[HSE06+D3] InSbS (C2/m, No. 12), 2D sheet, 2 layers: ionization potential = 5.6 eV
[HSE06+D3] PtSSe (C2/m, No. 12), 2D sheet, 3 layers: ionization potential = 5.7 eV
[TASK] GaSF (P3m1, No. 156), 2D sheet, 2 layers (remark: doubtful): ionization potential = 4.0 eV
[LDA] HgAg₂I₄ (I-42m, No. 121), (101) surface plane, 22.6 Å film: ionization potential = 6.1 eV
[HSE06] Bi₂CaO₄ (Fdd2, No. 43), (010) surface plane, 8.9 Å film: ionization potential = 5.5 eV
[rVV10] AlSiO3, (10-10) film, about 8 Å thick (on the ordered crystal's own axes), with Te for the outermost O: ionization potential = 3.6 eV
[vdW-DF2] Sr3Ga2O6 (I4/mmm), (101) surface, 11.3 Å film: ionization potential = 4.9 eV
[mTASK] AuLaS₂ (C2/m, No. 12), (010) surface plane, 11.5 Å film: ionization potential = 4.9 eV
[PBEsol] NbRb₂O₃F, (100) slab, about 10 Å thick, with Na for the outermost Rb: ionization potential = 4.8 eV
[HSE06+D3] BiSc₂SbTe₆ (Pm, No. 6), 2D sheet, 1 layer (remark: doubtful): ionization potential = 4.9 eV
[PBEsol] ZrGe₂O₆ (P-31m, No. 162), (11-20) surface plane, 9.8 Å film: ionization potential = 7.5 eV
[PBEsol] CuLi₄NBr₂ (Immm, No. 71), (100) surface plane, 7.3 Å film: ionization potential = 3.6 eV
[rVV10] Zr₃S₅Te (P31m, No. 157), 2D sheet, 1 layer: ionization potential = 6.0 eV
[r2SCAN] YS₂ (P2₁/c, No. 14), (001) surface plane, 3.9 Å film: ionization potential = 6.5 eV
[HSE06] scheelite-type TcCsO₄, (100) surface plane, 9.0 Å film: ionization potential = 8.4 eV
[HISS] MgBaF₄, (010) slab, about 7 Å thick, with Cl for the outermost F: ionization potential = 7.5 eV
[r2SCAN] Pt₂MnSe₆ (C2/m, No. 12), 2D sheet, 1 layer: ionization potential = 5.6 eV
[LDA] Zn₂CdMgTe₄ (R3m, No. 160), (11-20) surface plane, 6.6 Å film: ionization potential = 5.5 eV
[HISS] GaO (Immm, No. 71), (010) surface plane, 9.9 Å film: ionization potential = 6.2 eV
[HSE06] Lu2Te3 (Fddd), (010) surface, 11.9 Å film: ionization potential = 5.5 eV
[MS-PBEl] SrHOBr (P6₃mc, No. 186), (11-20) surface plane, 4.1 Å film: ionization potential = 6.3 eV
[r2SCAN] CoTeBr (C2/m, No. 12), 2D sheet, 2 layers: ionization potential = 5.4 eV
[HSE06] AlTl₂NaF₆ (Fm-3m, No. 225), (110) surface plane, 11.7 Å film: ionization potential = 7.5 eV
[LDA] Pt₂Sn₃S₁₀ (C2/m, No. 12), 2D sheet, 1 layer: ionization potential = 6.5 eV
[HISS] Hg₃MgSeTe₃ (R3m, No. 160), (11-20) surface plane, 11.3 Å film: ionization potential = 5.9 eV
[HISS] PbCs₂SbH (P2₁/m, No. 11), (010) surface plane, 13.9 Å film: ionization potential = 2.8 eV
[r2SCAN] Tl₂MgCl₄ (C2/m, No. 12), (100) surface plane, 11.6 Å film: ionization potential = 6.6 eV
[HSE06] Al₂GaBN₄ (I-4, No. 82), (100) surface plane, 8.5 Å film (remark: doubtful: a missing or small moment may come from starting with too little spin, or none): ionization potential = 6.2 eV
[PBEsol] AuAg₃Se₂ (R32, No. 155), (10-10) surface plane, 6.3 Å film: ionization potential = 5.6 eV
[r²SCAN+D4] ordered In₀.₅Ga₀.₅Se (C2/m, No. 12), 2D sheet, 1 layer: ionization potential = 6.0 eV
[HSE06] PdRb₂Se₂ (Immm, No. 71), (100) surface plane, 3.8 Å film: ionization potential = 3.8 eV
[HSE06] ordered MgS₀.₂Se₀.₈ (Immm, No. 71), (010) surface plane, 8.1 Å film: ionization potential = 5.8 eV